{"formula": "tetragonal FeMnTa2", "sg": "P4/mmm", "xc": "r²SCAN+rVV10", "density of states within about 0.2 eV of the Fermi energy [states/eV per atom]": 0.572, "mean Fermi speed [10⁵ m/s]": 3.959, "DOS spin polarization near EF [%]": 57.67, "largest local magnetic moment (spin contribution) [Bohr magnetons]": 1.354}